First-principles data

orthorhombic Fe1 Mn3 Sb4 (Cmce, No. 64), transition: Curie; PBE force theorem, mean field; mean-field Curie temperature by the force theorem 537 K
Cu3Au-type MnNi3, transition: Curie; PBE force theorem, mean field; mean-field Curie temperature by the force theorem 1111 K
tetragonal Co6 Y1 (P42/mnm, No. 136), transition: Curie; PBE force theorem, mean field; mean-field Curie temperature by the force theorem 1392 K
cubic Co2 Fe1 Mn1 (Fm-3m, No. 225), transition: Curie; PBE force theorem, mean field; mean-field Curie temperature by the force theorem 1900 K